{"formula": "dehydrated amorphous SiO2 with strained, exposed Si sites and 1.4 free OH/nm²", "case": "O atom (in C5H7O2; bonded to C, and to Si of the surface; O-C 1.30 Å, O-surface Si 1.74 Å) of reacted acetylacetone (enol) (split into C5H7O2 (on Si) and H (on O)), coverage 0.69 per nm²", "xc": "r2SCAN on r2SCAN+rVV10 geometries", "remark": "one small patch, and a learned potential made the glass; the surface is metastable, as it has a lower form; other products may be lower", "O Bader charge (ground state) [e]": -1.35, "final-state partial charge on O from Bader analysis, including the charge of the core hole [e]": -0.79, "core-hole-induced increase in the adsorbate's Bader electron count (overestimates CT)": 0.13}